DFT-r2SCAN run on tantalum impurity at the CSL Σ5 (310)[001] symmetric tilt boundary in fcc rhodium, replacing the least crowded rhodium atom, one solute atom for every 0.91 nm² (remark: this method missed its lab check) finished: dopant or impurity segregation energy, bulk Rh substitutional site as zero (negative if trapped) = 0.07 eV